wurtzite AlN with Zn on 8.33% of the cation sites and Hf on 8.33% of the cation sites ((0001) film at -3% biaxial strain, one quasi-random Al40Zn4Hf4N48 cell) was studied in r2SCAN+rVV10, where its effective coordination of Al atoms equals 4.0, its mean bond distance of Al to its bonded neighbours equals 1.867 Å, its effective coordination of Zn atoms equals 4.0, its mean bond distance of Zn to its bonded neighbours equals 2.002 Å, its effective coordination of Hf atoms equals 4.0 and its mean bond distance of Hf to its bonded neighbours equals 2.012 Å.